Computed values

formula; symmetry; system; method; result; observed
trigonal RhCu; P-3m1; on the lattice of RuRh; DFT-PBE; "density of electronic states g(E) within roughly 0.2 eV on either side of the Fermi level 1.185 states/eV per atom; mean Fermi velocity ⟨v_F⟩ 3.153 10⁵ m/s"; -
hexagonal CuRu3; P-6m2; -; PET-OMAD-S (machine-learned potential); "elastic constant C44 103.2 GPa; Voigt-Reuss-Hill Poisson ratio ν_VRH 0.286; isotropic aggregate V_P 6.053 km/s; S-wave velocity of the polycrystalline material 3.312 km/s; Debye temperature Θ_D from the average sound velocity 467.1 K"; -
YRh2; Fd-3m; -; DFT-PBEsol; "D_calc 9.492 g/cm3; mean distance to the closest neighbouring atom 2.783 Å; unit cell dimension a 7.444 Å; mean bond length between the Rh site and its 6 nearest neighbours 2.632 Å"; a = 7.489 Å (C15 (MgCu2 type))
tetragonal Al5MoAgTi; P4/mmm; -; DFT-PBEsol; "D_calc 5.223 g/cm3; mean distance to the closest neighbouring atom 2.734 Å; unit cell dimension a 4.045 Å; c 7.510 Å; mean bond length between the Ag site and its 12 nearest neighbours 2.759 Å"; -